Computed values

Fe4LaCaGe4 [P4/mmm], at the lattice parameters of CaLaRu4Ge4 / HSEsol / DOS within ~0.2 eV of E_F 0.353 states/eV per atom